Computed values

[LAK on r2SCAN geometries] gallium zinc oxide (amorphous, 2 Ga per 1 Zn), O atom (bonded to 2 Ga and 1 Zn; 3.67 Å from the defect) at interstitial H (charge +1; as a hydroxyl; nearest metals Zn at 2.4 Å, Ga at 2.5 Å, Ga at 2.8 Å, Ga at 2.8 Å and Ga at 2.9 Å) (remark: such values missed their lab check; a learned potential made the glass; includes a lasting rearrangement of the glass): ¹⁷O quadrupolar coupling constant C_Q = -4.94 MHz
[r2SCAN+rVV10] GaN(0001) with 7.6 × 10¹⁴ HCl/cm² adsorbed on an initial termination of 75% Ga–OH and 25% Ga–H2O, removal of one surface atom as GaCl3(g), A = 1.05 nm² per surface cell (remark: not checked against measurements; a rebuilt layer, which a real surface needn't reach; an upper bound; the polar slab has an unscreened field; the starting surface has a lower form): minimum removal energy over the sites sampled, any ligands coming from the surface = 3.82 eV
[LC-ωPBE-D3(BJ)/SMD//B3LYP-D4 with no outer waters] aqueous conversion of [Ca(C2H5O7P2)(H2O)6]⁻ (distorted capped trigonal prismatic, singlet, ligand bound by 1 phosphoryl O, protonated at alcohol O and phosphoryl O) to [Ca(C2H5O7P2)(H2O)5]⁻ (pentagonal bipyramidal, singlet, ligand bound by 2 phosphoryl O, protonated at alcohol O and phosphoryl O), balanced by liquid water; ligand, in any protonation state: 1-hydroxyethane-1,1-diphosphonate (remark: not checked against measurements): standard Gibbs energy change at 25 °C = -6.5 kJ mol⁻¹
[r2SCAN] wurtzite BeO (P63mc, No. 186), Br interstitial migration, path: the lowest for long-range travel within one plane, charge +1 (remark: a rival form or path lies close; not checked against measurements): minimum eigenvalue of ΔPij = Pij(saddle) − ⟨Pij(ground state)⟩, averaged over orientations, P being the elastic dipole tensor (positive for expansion) = -7.8 eV, intermediate principal value of the saddle-point elastic dipole tensor relative to the orientation-averaged ground state (positive = expansive) = 0.3 eV, ΔP_max, largest principal elastic dipole of the transition state after subtracting the orientation-averaged ground-state dipole (positive for dilatation of the crystal) = 4.7 eV
[HSE06] tetragonal ordered Ga0.5Al0.5Sb (P-4m2, No. 115), substitutional Re on the Ga site (ReGa), alloy with ordered site occupancies: nearest-neighbour Re–Sb distance, charge state +1 = 2.59 Å, distance of the Re atom from the lattice site, charge +1 = 0.03 Å, nearest-neighbour Re–Sb distance, charge state 0 = 2.57 Å, distance of the Re atom from the lattice site, charge 0 = 0.00 Å
[PBEsol ΔSCF on r2SCAN+rVV10 geometries] bare Cu(111) slab, Mo atom (in F5Mo; bonded to 5 F, and to Cu of the surface) of the adsorbed product of the step MoF6 → MoF5* + F*, surface concentration Γ = 1.14 nm⁻² (remark: not checked against measurements; may be in another magnetic state; the product may have lower forms; less sure for a transition metal in a compound): XPS chemical shift of Mo 3d5/2 vs. Mo bonded to 6 F in MoF6(g) (adsorbate-free surface work function added) = -8.71 eV
[HSE06] Si, defect pair of Sn at a substitutional site and Te at a substitutional site (SnSi–TeSi), spin-polarized, total moment 1 μB at charge state +1 and 0 μB at charge state 0 (remark: depends on the cell's size): (1+/0) charge transition level above the VBM = 1.03 eV, (1+/0) charge transition level below the CBM = 0.11 eV
[r2SCAN+rVV10] adsorbed Ti monomer on Mo(110) stretched biaxially by 1.5%: shortest distance to an Mo atom at the transition state of the lowest-barrier hop = 2.46 Å, vertical distance above the clean surface's outermost atom at the saddle of the minimum-barrier hop = 1.95 Å, Bader charge in the transition state (TS) of the easiest hop = 0.75 e, absolute value of the Hirshfeld-projected spin moment on the adatom, easiest-hop TS = 1.17 μ_B
[r2SCAN] GaAlAs2 in the P-4m2 structure with 3.12% substitution of Ga by Be (3.4×10²⁰ cm⁻³), ordered alloy phase, periodic dopants in the neutral charge state, undoped r2SCAN lattice vectors, spin-orbit effects omitted (remark: not checked against measurements): energy of the Γ valley above the CBM (undoped) = 0.074 eV, Gamma-valley energy shift with respect to the CB edge due to doping = -0.004 eV, undoped-host energy of the Γ–M conduction valley 0.94 of the way from Γ toward M, measured from the CBM = 0.304 eV, Δ(E_valley − E_CBM) on doping for the conduction valley at fraction 0.94 from Γ toward M = -0.008 eV
[HSE06] alpha-Al2O3 (R-3c, No. 167), defect pair of substitutional Zn on the Al site and substitutional Zr on the Al site (ZnAl–ZrAl), energetically preferred configuration in each charge state (remark: the supercell may bias an open shell's anisotropy; not checked against measurements): change in formation energy per unit tensile biaxial strain in the (001) plane for charge state -1 with the Fermi level at the valence band maximum = -561 meV/%, strain sensitivity of the defect formation energy under [100] uniaxial tensile stress, signed minimum over orientations (q = -1, Fermi level at VBM) = -219 meV/%, max. dE_f/dε over orientations (uniaxial stress ∥ [100], tensile ε > 0, q = -1, EF = E_VBM) = -182 meV/%
[r2SCAN] orthorhombic antipolar ZrO2 (space group No. 61, Pbca) containing beryllium on 3.12% of its cation sites and charge-balancing oxygen vacancies on 1.56% of its O sites, epitaxially strained to the (001) plane of the polar phase at 0% biaxial strain, in its own lowest-energy orientation, single Zr31BeO63 SQS (remark: not checked against measurements): min(apc, bpc, cpc) = 5.036 Å, intermediate pseudocubic lattice parameter = 5.089 Å, longest cell edge in the pseudocubic setting = 5.286 Å
[binary-encounter-Bethe (BEB) theory on G0W0 levels//ωB97X-D3(BJ)] gaseous GeOCl2, name: dichlorooxogermanium (remark: not checked against measurements): kiz (Maxwellian, Te = 2 eV) = 1.5e-16 m³/s, kiz (Maxwellian, Te = 3 eV) = 1.6e-15 m³/s, kiz (Maxwellian, Te = 5 eV) = 1.2e-14 m³/s, kiz (Maxwellian, Te = 10 eV) = 7.1e-14 m³/s